DFT results

With DFT (PBEsol), we obtain for Ga<sub>2</sub>BP<sub>3</sub> [P3m1] a heat of formation of -0.20 eV/atom.

With r2SCAN+rVV10, we obtain for InSnI<sub>3</sub> [C2/m] (remark: doubtful: it includes the strain energy of another functional's geometry) a heat of formation of -0.73 eV/atom.

With DFT (PBEsol), we obtain for Ba<sub>4</sub>Ag<sub>2</sub>O [P2<sub>1</sub>/m] a heat of formation of -0.85 eV/atom.

Calculations on TiMnIrZn [F-43m] with MACE-MPA-0 (machine-learned potential) yield a heat of formation of -0.42 eV/atom.

Calculations on manganese tetraboride [Pnnm] with DFT (PBEsol) yield a heat of formation of -0.33 eV/atom.

Calculations on Mg<sub>5</sub>Bi [P-62m] with PET-OMat-S (machine-learned potential) yield a heat of formation of -0.02 eV/atom.

With DFT (PBEsol), we obtain for Lu2Cu2O5 [C2/m] a heat of formation of -2.16 eV/atom.

Calculations on Co<sub>14</sub>AgRh [Cm] with r2SCAN meta-GGA yield a heat of formation of 0.10 eV/atom.

With PET-OMat-S (machine-learned potential), we obtain for TiV<sub>5</sub>S<sub>6</sub> [P-31m] a heat of formation of -0.97 eV/atom.

Calculations on GaIn<sub>4</sub>AsPSb<sub>3</sub> [Pm] with PET-MAD-S 1.6 (machine-learned potential) yield a heat of formation of -0.26 eV/atom.

With BEEF-vdW, we obtain for La<sub>2</sub>Ni<sub>4</sub>Sb<sub>2</sub>CN [C2/m] a heat of formation of -0.48 eV/atom.

With r2SCAN meta-GGA, we obtain for Cu<sub>2</sub>Ni<sub>3</sub>Ge<sub>2</sub> [R-3m] a heat of formation of -0.13 eV/atom.

With HSE06 hybrid DFT, we obtain for Mg<sub>2</sub>InBi [Pmmn] (remark: doubtful: it includes the strain energy of another functional's geometry) a heat of formation of -0.09 eV/atom.

Calculations on Ta2Ti2Cu3 [P3m1] with HSE06 hybrid DFT yield a heat of formation of 0.06 eV/atom.

Calculations on a 2D form of YSI [Pmmn] (1-layer) with DFT-LDA (remark: doubtful: it includes the strain energy of another functional's geometry) yield a heat of formation of -2.12 eV/atom.

Calculations on Ta<sub>2</sub>W<sub>9</sub>Mo [P-3m1] with SOGGA (remark: doubtful: it includes the strain energy of another functional's geometry) yield a heat of formation of -0.06 eV/atom.

With DFT (PBEsol), we obtain for Ni<sub>2</sub>CoCu<sub>5</sub>Al<sub>8</sub> [Amm2] a heat of formation of -0.40 eV/atom.

Calculations on Lu<sub>2</sub>S<sub>2</sub>Te [Immm] with rev-vdW-DF2 yield a heat of formation of -1.93 eV/atom.

Calculations on Cs<sub>3</sub>K<sub>2</sub>NaAs<sub>2</sub> [C2/m] with r2SCAN meta-GGA yield a heat of formation of -0.35 eV/atom.

With DFT (PBEsol), we obtain for Ag<sub>6</sub>AsPO<sub>6</sub> [R3] a heat of formation of -0.66 eV/atom.

Calculations on a 2D form of BiAsSe<sub>3</sub> [R3m] (1-layer) with r2SCAN+rVV10 yield a heat of formation of -0.18 eV/atom.

With optB88-vdW, we obtain for PdRhSe<sub>3</sub> [R-3] (remark: doubtful: it includes the strain energy of another functional's geometry) a heat of formation of -0.28 eV/atom.

Calculations on Ca3Cu2O5 [Immm] with r2SCAN meta-GGA yield a heat of formation of -2.23 eV/atom.

With DFT (PBEsol), we obtain for FeCoPt [P-6m2] a heat of formation of -0.06 eV/atom.